crystal & symmetry & system & method & defect formation enthalpy ΔH_f [eV] \\
\hline
Ni21Ge2B6 & Fm-3m, No. 225 & neutral missing Ni atom, site 4a at 0 0 0, Ni-rich & r2SCAN meta-GGA & 0.74 \\
AlZnON & Pmc2_1, No. 26 & neutral missing O atom, O-rich & r2SCAN meta-GGA & 6.09 \\